Simulation summary

When tetragonal copper zinc indium selenide CuZn2InSe4 (No. 82) is calculated with r2SCAN, averaged at 300 K, the mean hole mass is 0.89 mₑ.